{"formula": "thermal NiSi ALD (Ni(iPr-dad)2 → Si2H6) on the (111) face of NiSi terminated by both Ni and Si", "case": "doses: 10 Pa for 2 s then 100 Pa for 10 s, with 5 s purges, iPr-dad: 1,4-diisopropyl-1,4-diazabutadiene", "xc": "a mean-field microkinetic model on RPBE//rev-vdW-DF2 (worse than guessing on published processes)", "remark": "this model missed its lab check; growth from the precursor alone may be false; the model has no sink for the precursor's carbon, so any that stays limits growth; no growth of NiSi; that may be false, as this functional puts deposition too far uphill; not yet steady", "net Ni atom uptake per ALD cycle at 200 °C [atoms/nm²]": 0.00, "net Si atom uptake per ALD cycle at 200 °C [atoms/nm²]": 0.019, "net Ni atom uptake per ALD cycle at 300 °C [atoms/nm²]": 0.00, "net Si atom uptake per ALD cycle at 300 °C [atoms/nm²]": 0.00}
{"formula": "polar o-Hf0.5Zr0.5O2 with 6.25% of the cations replaced by Ge", "case": "Hf15Zr15Ge2O64 SQS (one configuration), (001) film strained biaxially by -2%, collective polarization reversal, o-t-o path", "xc": "HSE06 on r²SCAN+rVV10 geometries", "remark": "not checked against measurements", "polarization reversal barrier [meV per formula unit]": 36.6}
{"formula": "Mo monomer on a monolayer of Co strained pseudomorphically to Rh(111)", "xc": "transition-state theory on PBEsol", "remark": "not checked against measurements; the adatom is metastable, as it's lower once it enters or rearranges the surface; it's partly embedded in the top layer; the added element's arrangement is assumed", "hopping rate per path in the easiest direction at 25 °C [s⁻¹]": 50, "hopping rate per path in the easiest direction at 100 °C [s⁻¹]": 7600, "hopping rate per path in the easiest direction at 250 °C [s⁻¹]": 2.3e+06, "hopping rate per path in the easiest direction at 400 °C [s⁻¹]": 5.4e+07}
{"formula": "the reaction SiH3OCH(CH3)2* → CH3CH(CH3)O* + SiH3* on Si-terminated C49-TiSi2(021) (axes a < c < b)", "xc": "r²SCAN+rVV10//rev-vdW-DF2", "remark": "not checked against measurements", "reaction energy for separately adsorbed reactants and products [eV]": -1.53}